Calculated properties

Q: What does HSE06-D3(BJ)//r²SCAN+rVV10 give for the reaction Si-H* + MoOCl4 → Si-MoOCl3* + HCl on 4H-SiC(0001) surface with each outermost Si atom capped by a single H (0.98 nm² of surface per supercell) (remark: not checked against measurements; a structure isn't fully relaxed; its electronic state is in doubt; on the hexagonally stacked one of this polytype's two terraces; the product isn't quite the equation's)?
A: The reaction energy (from the separated reactants to the adsorbed products) is 1.14 eV.

Q: What does ωB97M-V//r²SCAN+rVV10 give for the reaction Si-H* + SiH2(NEt2)2 → Si-SiH2(NEt2)* + HNEt2 (ligand exchange on a hydrogen-ended surface) on Si(100)-(2×1), with one H on each dimer atom (1.18 nm² cell) (remark: not checked against measurements; the by-product is still bonded)?
A: The reaction energy (from the separated reactants to the adsorbed products, before desorption) is 0.14 eV and the desorption energy of the gaseous product is -0.02 eV.

Q: What does optB88-vdW//rev-vdW-DF2 give for H2_ads → 2 H_ads on MoSi2(112) (tetragonal, Si-terminated, H precoverage 9.7 nm⁻²) (slab area 1.24 × 10⁻¹⁴ cm² per cell) (remark: not checked against measurements; the surface itself rearranges)?
A: The reaction energy (each species adsorbed separately) is 0.15 eV.

Task: estimate the rev-vdW-DF2 result for the reaction Ru(CH3)Cp(CO)* → Ru(CH3)(CO)* + (Cp)* on Ru(0001) (remark: this method puts whole depositions too far uphill).
Answer: reaction energy (each species adsorbed separately) -0.67 eV

Task: estimate the rev-vdW-DF2 result for TiCl4* + AlH3* → AlH3Cl* + TiCl3* on Al3Ti(110) (Al termination) (remark: this method puts whole depositions too far uphill).
Answer: reaction energy (each species adsorbed separately) 0.26 eV

Q: What does HSE06-D3(BJ)//r²SCAN+rVV10 give for the reaction O-[C6H15Si]* + HfCp(NMe2)3 → O-Hf(C5H5)(NMe2)2* + [C6H15Si]NMe2 (HfCp(NMe2)3 = (cyclopentadienyl)tris(dimethylamido)hafnium) at a full inhibitor layer of butyl(dimethylamino)dimethylsilane (bound by SiMe2(nBu)(NMe2) + H* → SiC6H15* + C2H7N; 2.1 per nm²) on amorphous SiO2 with 4.1 OH per nm² (1.45 nm² cell) (remark: not checked against measurements; a spectator ligand has slipped on or left its metal; one patch of a glass that a learned potential made; the slab has a lower form)?
A: The reaction energy (from the separated reactants to the adsorbed products) is 1.73 eV.

Q: What does HSE06-D3(BJ)//r²SCAN+rVV10 give for the reaction O-H* + Ru(tmm)(CO)3 → O-Ru(CO)3(tmm·H)* (Ru(tmm)(CO)3 = tricarbonyl(trimethylenemethane)ruthenium) at a full inhibitor layer of (dimethylamino)trimethylsilane (bound by SiMe3(NMe2) + H* → SiC3H9* + C2H7N; 2.7 per nm²), less one molecule per cell, on amorphous MoO3 with 4.1 OH/nm² (model of the native oxide on Mo) (1.46 nm² of surface per supercell) (remark: not checked against measurements; one patch of a glass that a learned potential made)?
A: The reaction energy (from the separated reactants to the adsorbed products) is -0.80 eV.

Q: What does RPBE//rev-vdW-DF2 give for the reaction Al(iPr-amd)I2* → Al(iPr-amd)I* + I* on Al/Co-terminated CoAl(110) (iPr-amd: N,N'-diisopropylacetamidinate) (remark: this method puts whole depositions too far uphill; an adsorbate has partly split; a bond is so stretched that an adsorbate may be little more than its pieces)?
A: The reaction energy (each species adsorbed separately) is -0.50 eV.

Task: estimate the RPBE//rev-vdW-DF2 result for the elementary step *Al(CH3)2 + *MoOCl4 → *Al(CH3)2Cl + *MoOCl3 on the Mo(321) surface (remark: this method puts whole depositions too far uphill).
Answer: reaction energy (each species adsorbed separately) -0.79 eV

Task: estimate the RPBE//rev-vdW-DF2 result for the surface reaction CHCHCC_ads → C2H2_ads + C2_ads at the Al/Rh-terminated (110) surface of RhAl (remark: not checked against measurements).
Answer: reaction energy (each species adsorbed separately) 0.08 eV

Q: What does r²SCAN+rVV10//rev-vdW-DF2 give for CHCC* dissociation into CH* and C2* on Co(0001) (remark: not checked against measurements)?
A: The reaction energy (each species adsorbed separately) is 0.31 eV.

Task: estimate the r²SCAN+rVV10 result for the reaction [C2H3O2]* + AlMe3 → Me* + [C2H3O2]AlMe2* (AlMe3 = trimethylaluminium) at a full inhibitor layer of acetic acid (bound by AcOH → C2H3O2* + ½ H2; 7.4 per nm²) on bare (110) face of tungsten (1.48 nm² of surface per supercell) (remark: not checked against measurements).
Answer: reaction energy (from the separated reactants to the adsorbed products) 0.49 eV

Q: What does optB88-vdW//rev-vdW-DF2 give for the reaction cyclo[CCHCHCHCH]* → CHCHCHCHC* on N/Ti-terminated TiN(100) (remark: not checked against measurements)?
A: The reaction energy (each species adsorbed separately) is 1.49 eV.

Task: estimate the r²SCAN+rVV10 result for the reaction AlHMe2 → AlHMe* + Me* (AlHMe2 = hydridodimethylaluminium) on bare (111) face of copper (0.88 nm² of surface per supercell) (remark: not checked against measurements).
Answer: reaction energy (from the separated reactants to the adsorbed products) -1.53 eV

Q: What does rev-vdW-DF2//r²SCAN+rVV10 give for the ligand transfer F* + BCl3 → Cl* + BFCl2, which hands Cl to a top Hf atom (originally bonded to 5 F and 3 O) on fluorinated monoclinic HfO2(-111), with 18.3 F per nm² (1.31 nm² cell) (remark: not checked against measurements; a surface atom is also pulled from its site; the product has a lower form; the starting site has a lower form; the surface is metastable, as it has a lower form)?
A: The reaction energy (from the separated reactants to the separated products) is 0.14 eV and the desorption energy of the gaseous product is 0.38 eV.

Q: What does rev-vdW-DF2//r²SCAN+rVV10 give for the reaction In(CH3)3(g) → In(CH3)2* + CH3* (dissociative adsorption) at two atoms of one trimer (bare As and bare As) on clean (2×2)-reconstructed GaAs(111)B surface (slab model with a 1.66 nm² lateral cell) (remark: not checked against measurements; other bonds change too)?
A: The reaction energy (from the separated reactants to the product) is 0.09 eV.